{"formula": "Pd4Se", "sg": "P-421c", "case": "+3.6% uniaxial deformation along [001], cell otherwise fixed", "xc": "OFR2", "calculated band gap [eV]": 0.0, "experiment": "unstrained Pd4Se (P-421c): band gap = 0 eV (a metal, no gap)"}
{"formula": "Nb4N5", "sg": "I4/m", "case": "+1.6% biaxial strain in the (001) plane", "xc": "DFT-HSE06", "calculated band gap [eV]": 0.0}
{"formula": "Li2MgCd", "sg": "Fm-3m", "xc": "vdW-DF-cx", "calculated band gap [eV]": 0.0}
{"formula": "NbPd2", "sg": "Cmcm", "xc": "vdW-DF-C09", "calculated band gap [eV]": 0.0}